First-principles data

r²SCAN gives Mn_Ni at the (101) twin boundary of MnP-type NiSi (most stable site, one solute atom per 1.01 nm²) a distance from the Mn solute to the nearest Si atom of 2.38 Å, a distance from the Mn solute to the nearest Ni atom of 2.56 Å, a Bader partial charge of the Mn impurity atom of 0.66 e, a Hirshfeld magnetic moment of the Mn solute of 3.43 Bohr magnetons and a Mn solute Voronoi volume of 14.2 Å^3.